Simulation summary

compound	space group	case	functional	remark	result
HfF4(100) with one added HfF4 unit	-	added Hf atom (originally bonded to 6 F) carrying 4 hfac (the surface has 4 F fewer), 1.52 nm² cell	r2SCAN+rVV10	crowded by its periodic images	Bader charge of the Hf atom 2.83 e; Q_Bader(ligands, total) -2.74 e; distance the Hf atom is displaced outwards 1.87 Å; shortest Hf–surface bond length 2.20 Å; CN of Hf to the surface (remaining bonds, excluding ligands) 1
Ga2O3 with an amorphous structure	-	O atom (neighbours Ga at 1.97 Å (which has 4 O), Ga at 2.00 Å (5 O), Ga at 2.03 Å (5 O), Ga at 2.24 Å (5 O)), undefected host, quenched structure no. 2, broadening width 1 eV, energies corrected to reproduce the experimental peak in ZnO	r2SCAN with half a core hole	such values missed their lab check; a learned potential made the glass	O K-edge XANES onset energy at σ = 0.25 Mb 532.66 eV; E_centroid (O K-edge XAS, 528–548 eV) 539.13 eV; location of the 1st of 3 maxima in the O K-edge absorption cross-section 534.3 eV; hν at the 2nd of 3 O K-edge absorption maxima 538.1 eV; O K-edge XANES peak position (peak 3 of 3) 541.0 eV
Al adatom on free-standing DV-graphene	-	at the site of strongest binding	r2SCAN+rVV10	-	distance from the sheet's mid-plane 0.01 Å; net Bader charge of Al 2.37 e; shortest Al–C distance d_min 1.95 Å
gaseous Zr(vinyl)Cl3	-	name: trichloro(vinyl)zirconium	B2GP-PLYP-D3(BJ)//ωB97X-D3(BJ)	not checked against measurements	vertical ionisation energy (VIE) 10.50 eV; adiabatic ionisation energy 9.37 eV; EA_v 0.56 eV; AEA 1.24 eV; anion vertical electron detachment energy (VEDE) 1.63 eV
CaCu2Sn2	C2/m	r2SCAN-optimized geometry with lattice parameters b < c < a	PBEsol + Boltzmann transport with a constant mean free path	not checked against measurements	transverse orbital magnetoresistance Δρ/ρ at Bλ = 100 T nm (averaged over three axes) 1.2 %; transverse orbital magnetoresistance Δρ/ρ at Bλ = 1000 T nm (averaged over three axes) 34 %; orbital Δρ/ρ (B ∥ I, three-axis average, Bℓ = 100 T nm) 0.51 %; orbital Δρ/ρ (B ∥ I, three-axis average, Bℓ = 1000 T nm) 15 %
IrF* dissociation into Ir* + F* over Si-terminated IrSi(011) (axis order b < a < c)	-	-	RPBE//rev-vdW-DF2	the saddle has no imaginary mode on a rigid slab; an earlier saddle may be higher	activation barrier relative to the adsorbed reactant 0.46 eV
the aqueous cleavage of the Si-Cl bond of SiCl3-Cl by water	-	3 further explicit waters, in pure water, associative path	ωB97M-V/SMD//B3LYP-D4	this method missed its lab check	ΔGRC relative to isolated reactants (T = 25 °C) 26.9 kJ mol⁻¹; Gibbs free energy change at 25 °C from the separated reactants to transition state 1 (Si-O bond-forming step) 46.2 kJ mol⁻¹; ΔG for forming the first intermediate, an adduct, from the separate reactants at 25 °C 18.0 kJ mol⁻¹; G_rel of the 2nd TS (H transfer, 25 °C, reference: reactants at infinite separation) 22.6 kJ mol⁻¹; free energy of intermediate 2 (an adduct) with respect to the isolated reactants at 25 °C 3.4 kJ mol⁻¹; G_rel of the 3rd TS (Si-Cl bond-breaking step, T = 25 °C, zero at isolated reactants) 6.7 kJ mol⁻¹
alpha-Si3N4	-	oxygen replacing nitrogen, at the 6c position, 3 × Si at ⟨d⟩ = 1.73 Å	HSE	the host's gap may be too narrow; this method missed its lab check	transition level (+/-) above Ev 4.11 eV; transition level (+/-) below Ec 2.02 eV